First-principles data

Ru [No. 194], (0001) cleavage through a layer of substitutional As on Ru sites, 3.95 As atoms/nm² (1 per 4 primitive surface cells), charge-neutral supercell, cleaved between atomic layers 2.13 Å apart | PBEsol on rescaled r2SCAN geometries (remark: the same calculation in r2SCAN missed its lab check; may be of another magnetic state) | E_seg per As atom (bulk → relaxed cleavage surface, negative values weaken cohesion): -1.98 eV | relative change in relaxed cleavage energy compared with the pristine crystal: -20.7 %